wurtzite AlN co-doped with Ca (33.3% of cation sites) and V (16.7% of cation sites) (0 GPa, Al<sub>24</sub>Ca<sub>16</sub>V<sub>8</sub>N<sub>48</sub> quasirandom supercell, single configuration, one polar domain) was studied in DFT-PBEsol (remark: not checked against measurements), where its elastic stiffness C<sub>11</sub> equals 162 GPa, its elastic stiffness C<sub>12</sub> equals 70 GPa, its elastic stiffness C<sub>13</sub> equals 85 GPa, its elastic stiffness C<sub>33</sub> equals 175 GPa and its elastic stiffness C<sub>44</sub> equals 37 GPa.

Within r²SCAN+rVV10, polar orthorhombic (Pca21) HfO<sub>2</sub> with Ce on 6.25% of the cation sites (film orientation (001), biaxial strain -2%, alloy model: one Hf<sub>30</sub>Ce<sub>2</sub>O<sub>64</sub> SQS, domain state: single, tensor axes: 1 = long axis, 3 = P direction from the fluorite reference) (remark: not checked against measurements) is found to have an elastic stiffness C<sub>11</sub> of 463 GPa, an elastic stiffness C<sub>22</sub> of 417 GPa, an elastic stiffness C<sub>33</sub> of 431 GPa, an elastic stiffness C<sub>23</sub> of 158 GPa, an elastic stiffness C<sub>13</sub> of 149 GPa and an elastic stiffness C<sub>12</sub> of 204 GPa.

Within hybrid DFT (HSE06), polar orthorhombic (Pca21) HfO2 with La on 3.12% of the cation sites and Nb on 3.12% of the cation sites (stress-free, one quasi-random Hf30LaNbO64 cell, single domain, axis 1 the long one and 3 along the polarization as counted from fluorite) (remark: not checked against measurements) is found to have an elastic stiffness C<sub>11</sub> of 345 GPa, an elastic stiffness C<sub>22</sub> of 410 GPa, an elastic stiffness C<sub>33</sub> of 398 GPa, an elastic stiffness C<sub>23</sub> of 132 GPa, an elastic stiffness C<sub>13</sub> of 98 GPa and an elastic stiffness C<sub>12</sub> of 134 GPa.

Within DFT (LDA), AlN (wurtzite), Si content 18.8% of cation sites, compensating cation vacancies 6.25% of cation sites (0 GPa, Al<sub>36</sub>Si<sub>9</sub>N<sub>48</sub> quasirandom supercell, single configuration, one polar domain) (remark: not checked against measurements) is found to have an elastic stiffness C<sub>11</sub> of 367 GPa, an elastic stiffness C<sub>12</sub> of 130 GPa, an elastic stiffness C<sub>13</sub> of 103 GPa, an elastic stiffness C<sub>33</sub> of 334 GPa and an elastic stiffness C<sub>44</sub> of 108 GPa.

wurtzite AlN co-doped with Mg (8.33% of cation sites) and Si (8.33% of cation sites) (0 GPa, Al<sub>40</sub>Mg<sub>4</sub>Si<sub>4</sub>N<sub>48</sub> quasirandom supercell, single configuration, one polar domain) was studied in DFT (LDA) (remark: not checked against measurements), where its elastic stiffness C<sub>11</sub> equals 380 GPa, its elastic stiffness C<sub>12</sub> equals 140 GPa, its elastic stiffness C<sub>13</sub> equals 111 GPa, its elastic stiffness C<sub>33</sub> equals 349 GPa and its elastic stiffness C<sub>44</sub> equals 111 GPa.

vacancy-compensated Ba-doped Pca2₁ Hf<sub>0.5</sub>Zr<sub>0.5</sub>O<sub>2</sub>, Ba on 3.12% of cation sites and vacancies on 1.56% of O sites (film orientation (111), biaxial strain +2%, alloy model: one Zr<sub>16</sub>Hf<sub>15</sub>BaO<sub>63</sub> SQS, domain state: single, tensor axes: 1 = long axis, 3 = P direction from the fluorite reference) was studied in DFT (LDA) (remark: not checked against measurements), where its elastic stiffness C<sub>11</sub> equals 338 GPa, its elastic stiffness C<sub>22</sub> equals 358 GPa, its elastic stiffness C<sub>33</sub> equals 358 GPa, its elastic stiffness C<sub>23</sub> equals 115 GPa, its elastic stiffness C<sub>13</sub> equals 102 GPa and its elastic stiffness C<sub>12</sub> equals 126 GPa.

wurtzite Ga<sub>0.75</sub>Sc<sub>0.25</sub>N containing 16.7 at.% yttrium relative to total cations (0 GPa, Ga<sub>28</sub>Sc<sub>12</sub>Y<sub>8</sub>N<sub>48</sub> quasirandom supercell, single configuration, one polar domain) was studied in DFT (r2SCAN) (remark: not checked against measurements), where its elastic stiffness C<sub>11</sub> equals 243 GPa, its elastic stiffness C<sub>12</sub> equals 134 GPa, its elastic stiffness C<sub>13</sub> equals 118 GPa, its elastic stiffness C<sub>33</sub> equals 188 GPa and its elastic stiffness C<sub>44</sub> equals 72 GPa.

wurtzite Al0.67Sc0.33N with Y on 8.33% of the cation sites (stress-free, one quasi-random Al28Sc16Y4N48 cell, single domain) was studied in DFT-PBEsol (remark: not checked against measurements), where its elastic stiffness C<sub>11</sub> equals 265 GPa, its elastic stiffness C<sub>12</sub> equals 147 GPa, its elastic stiffness C<sub>13</sub> equals 131 GPa, its elastic stiffness C<sub>33</sub> equals 172 GPa and its elastic stiffness C<sub>44</sub> equals 92 GPa.

polar orthorhombic (Pca21) ZrO2 with Sc on 6.25% of the cation sites, compensating vacancies on 1.56% of the O sites and uncompensated vacancies on 1.56% of the O sites (stress-free, one quasi-random Zr30Sc2O62 cell, single domain, axis 1 the long one and 3 along the polarization as counted from fluorite) was studied in r²SCAN+rVV10 (remark: not checked against measurements), where its elastic stiffness C<sub>11</sub> equals 360 GPa, its elastic stiffness C<sub>22</sub> equals 372 GPa, its elastic stiffness C<sub>33</sub> equals 367 GPa, its elastic stiffness C<sub>23</sub> equals 125 GPa, its elastic stiffness C<sub>13</sub> equals 112 GPa and its elastic stiffness C<sub>12</sub> equals 145 GPa.

Within DFT (LDA), wurtzite AlN with In on 8.33% of the cation sites, with the dopants confined to every second basal plane (stress-free, Al44In4N48 cell, single domain) (remark: not checked against measurements) is found to have an elastic stiffness C<sub>11</sub> of 375 GPa, an elastic stiffness C<sub>12</sub> of 140 GPa, an elastic stiffness C<sub>13</sub> of 111 GPa, an elastic stiffness C<sub>33</sub> of 365 GPa and an elastic stiffness C<sub>44</sub> of 107 GPa.

vacancy-compensated Mg-doped Pca2₁ ZrO<sub>2</sub>, Mg on 6.25% of cation sites and vacancies on 3.12% of O sites (film orientation (001), biaxial strain +2%, alloy model: one Zr<sub>30</sub>Mg<sub>2</sub>O<sub>62</sub> SQS, domain state: single, tensor axes: 1 = long axis, 3 = P direction from the fluorite reference) was studied in DFT (r2SCAN) (remark: not checked against measurements; the polar phase is strongly distorted), where its elastic stiffness C<sub>11</sub> equals 188 GPa, its elastic stiffness C<sub>22</sub> equals 317 GPa, its elastic stiffness C<sub>33</sub> equals 341 GPa, its elastic stiffness C<sub>23</sub> equals 100 GPa, its elastic stiffness C<sub>13</sub> equals 53 GPa and its elastic stiffness C<sub>12</sub> equals 41 GPa.

Within DFT (LDA), polar orthorhombic (Pca21) HfO2 with Ti on 12.5% of the cation sites ((111) film at +2% biaxial strain, one quasi-random Hf28Ti4O64 cell, single domain, axis 1 the long one and 3 along the polarization as counted from fluorite) (remark: not checked against measurements) is found to have an elastic stiffness C<sub>11</sub> of 217 GPa, an elastic stiffness C<sub>22</sub> of 360 GPa, an elastic stiffness C<sub>33</sub> of 355 GPa, an elastic stiffness C<sub>23</sub> of 91 GPa, an elastic stiffness C<sub>13</sub> of 31 GPa and an elastic stiffness C<sub>12</sub> of 62 GPa.